| formula | system | functional | remark | log10(A/s⁻¹) at 900 °C (ZPE term included in A) |
|---|---|---|---|---|
| hydrogenated amorphous silicon carbonitride (SiCN:H) with 39% H (modelled as Si36N22C28H54) | reaction Si-CH3 + HBr → Si-Br + CH4 of one molecule with one Si-CH3 bond, at one 1.87 Å bond picked as typical, with the attacked Si bonded to 1 H and 3 C, and the leaving C to 3 H and 1 Si at angles of 105°, 113° and 114° to the bond | transition-state theory on r2SCAN+rVV10 | not checked against measurements; the glass is a bond-switching model; a higher saddle may lie on the way; no tunnelling or back reaction | 12.3 |